Calculated properties

tetragonal YScSe₂ (space group P4/mmm) by HSE (remark: without LO-TO splitting) -> highest zone-center phonon 238 cm⁻¹
Cu3Au-type PtCu₃, -1.2% biaxial strain in the (001) plane by r²SCAN -> density of states within about 0.2 eV of the Fermi level 0.432 states/eV per atom, energy relative to the unstrained cell 1.843 meV/atom, mean in-plane stress, positive in tension -2.181 GPa
trigonal CaSnF₆ (space group P312) by vdW-DF2 -> formation energy -3.2 eV per atom
AgLi2PS4 (space group I-42m), +6.75% shear strain between [100] and [001] by HSE -> theoretical band gap 3.3 eV